reaction Ru(dmpd)2* + O* → Ru(dmpd)* + CH3C(CH2)CHC(CH2)(CH3)O* on Ru(10-15) precovered with 5.9 O per nm², 1.69 nm² cell, dmpd: 2,4-dimethylpentadienyl; r2SCAN+rVV10//rev-vdW-DF2 (remark: the same calculation in rev-vdW-DF2 missed its lab check on clean surfaces' barriers; the layer rearranges into a higher form than its reference, and a lower one may exist; the search may have missed a lower arrangement of the layer; DFT didn't follow the whole path; it binds differently on the clean surface; the clean surface's cell may differ in width; the clean surface's value is doubtful); transition-state energy relative to that on the clean surface, both referenced to the gas phase 1.58 eV